1. SnSSe (P21/m): r2SCAN+D3(BJ) theoretical minimum direct band gap 1.300 eV
2. (11-20) Al₃PAs₂ surface (P3m1, #156), 9.9 Å film: GGA-PBEsol electron affinity χ 4.71 eV
3. ZrSeS₂ (Pm, #6), two-dimensional structure, 1 layer: rev-vdW-DF2 ΔEf -1.25 eV atom⁻¹
4. Ti₅Ge₃ (P6₃/mcm, #193): GGA-PBE density of states within about 0.4 eV of the Fermi energy 0.707 states/eV per atom